Simulation summary

Formula & Space group & Method & Result \\
\hline
CuSnH$_2$F$_8$ & #2 & r2SCAN+rVV10 & m*$_{DOS}$ (electrons) 7.8 m_0; electron effective density of states (Nc) at 300 K 5.5e+20 cm^-3; ΔE to next CB (same spin) 2.31 eV; energy offset to the CBM of the other spin channel 2.35 eV; effective mass (holes) 41 m_0; valence band DOS mass 19 m_0 \\
CeTh$_3$S$_8$ & #139 & r2SCAN meta-GGA & m*$_{DOS}$ (electrons) 24 m_0; electron effective density of states (Nc) at 300 K 2.9e+21 cm^-3; energy offset of the second conduction band from the first 0.00 eV; effective mass (holes) 0.74 m_0; valence band DOS mass 3.5 m_0; valence-band effective DOS at 300 K 1.6e+20 cm^-3 \\
C19H16BrNO & P21 & r2SCAN+rVV10 & m*$_{DOS}$ (electrons) 6.9 m_0; electron effective density of states (Nc) at 300 K 4.5e+20 cm^-3; energy offset of the second conduction band from the first 0.00 eV; effective mass (holes) 11 m_0; valence band DOS mass 8.3 m_0; valence-band effective DOS at 300 K 6e+20 cm^-3 \\
Tl$_2$LaAcS$_4$ & #10 & r2SCAN+rVV10 & m*$_{DOS}$ (electrons) 2.5 m_0; electron effective density of states (Nc) at 300 K 9.9e+19 cm^-3; energy offset of the second conduction band from the first 0.03 eV; effective mass (holes) 0.44 m_0; valence band DOS mass 0.45 m_0; valence-band effective DOS at 300 K 7.5e+18 cm^-3 \\